Calculated properties

Compound & Case & Method & Remark & Result \\
\hline
(100)-(2×1) Si$_{0.5}$Ge$_{0.5}$ with one F on each dimer atom & etch step (*Si)GeF3 + HF(g) → *SiH + GeF4(g) (HF breaking the last Ge-Si back bond; once the site has reacted with 2 F2), site with one Ge atom initially bonded to three F (1.70, 1.74, 1.75 Å) and one Si (2.38 Å), 1.22 nm² surface cell & r²SCAN+rVV10 & not checked against measurements; one random arrangement of the alloy & energy of adsorption before the reaction step (negative if bound) -0.39 eV; overall reaction energy, separated reactants to separated products 0.05 eV; ΔE from separated reactants to adsorbed products, prior to desorption -0.48 eV; desorption energy of the gaseous reaction product 0.53 eV \\
otherwise Br-passivated Si(001)-2×1 surface & reaction Ge2H6(g) → GeH3* + GeH3* (dissociative adsorption) at the two atoms of one dimer (bare Si and bare Si), 2.36 nm² supercell & r²SCAN+rVV10 & not checked against measurements & energy of adsorption before reaction, with negative values for bound states -0.74 eV; reaction energy relative to the separated reactants -2.51 eV \\
α-cristobalite SiO2(101) with 4.9 single silanols per nm² & reaction O-AlMe2* + O3 → O-AlMe(CH2-OOOH)* (oxidant's insertion; following O-H* + AlMe3 → O-AlMe2* + CH4; the grafted Al is bonded to one O and one OH of the surface), 1.63 nm² cell & HSE06-D3(BJ)//r²SCAN+rVV10 & not checked against measurements & energy of adsorption before reaction, with negative values for bound states -0.24 eV; reaction energy relative to the separated reactants -1.92 eV \\
H/Ge(111) at a coverage of one H on every top-layer Ge atom & etch step (*Ge)3GeH + NH3(g) → (*Ge)2GeH(NH2) + *GeH (NH3 breaking the Ge-Ge back bond), cell area 1.25 nm² & RPBE//r²SCAN+rVV10 & not checked against measurements & energy change on adsorption of the intact reactant (negative if bound) 0.10 eV; reaction energy from separated reactants to product 1.68 eV \\
clean GaN(000$\bar{1}$) surface with gallium adatoms in a (2×2) arrangement & reaction NH3(g) → NH2* + H* (dissociative adsorption; NH2 goes to the Ga adatom and H to the N rest atom) at an adatom and the nearest rest atom (bare Ga and bare N), 1.05 nm² supercell & r²SCAN+rVV10 & not checked against measurements & energy of adsorption before reaction, with negative values for bound states -1.48 eV; reaction energy relative to the separated reactants -2.85 eV \\
4H-SiC(0001) with H on all other sites & reaction SiCl3CH3(g) → SiCl2CH3* + Cl* (dissociative adsorption) at two neighbouring top atoms (bare Si and bare Si), 0.98 nm² supercell & rev-vdW-DF2//r²SCAN+rVV10 & not checked against measurements; a structure isn't fully relaxed; its electronic state is in doubt & energy of adsorption before reaction, with negative values for bound states -0.33 eV \\
β-phase Si$_{3}$N$_{4}$ (0001) surface functionalized with NH$_{2}$ at 6.0 groups/nm² and NH at 6.0 groups/nm² & etch step (*N)2(*NH)SiH + HF(g) → (*N)2SiHF···*NH2 (HF adding across the Si-N back bond (to *NH)), cell area 1.50 nm² & rev-vdW-DF2//r²SCAN+rVV10 & not checked against measurements & energy change on adsorption of the intact reactant (negative if bound) -0.71 eV; reaction energy from separated reactants to product 0.04 eV; product energy relative to the separated reactants at the best site found -0.04 eV \\
aminated monoclinic-phase HfO$_{2}$(001) whose surface holds 3.8 bridging NH$_{2}$ and 3.8 bridging OH per nm² & etch step *Hf + *NH2 + HCl(g) → *Hf-Cl + NH3(g) (HCl turning NH2 into NH3), 1.06 nm² supercell & ωB97M-V//r²SCAN+rVV10 & not checked against measurements; the surface is metastable, as it has a lower form & energy of adsorption before the reaction step (negative if bound) -0.26 eV; overall reaction energy, separated reactants to separated products -0.18 eV; ΔE$_{rxn}$ (separated reactants → separated products, most favourable site found) -0.57 eV; ΔE from separated reactants to adsorbed products, prior to desorption -1.45 eV \\
bare SrO-terminated tetragonal SrTiO$_{3}$(001) & etch step CF3I(g) → CF3 (on 1 O and 2 Sr) + I (on 2 Sr) (CF3I breaking its C-I bond), 1.21 nm² supercell & HSE06-D3(BJ)//r²SCAN+rVV10 & not checked against measurements & energy of adsorption before the reaction step (negative if bound) -1.08 eV; reaction energy from the separated reactants to the product -3.96 eV \\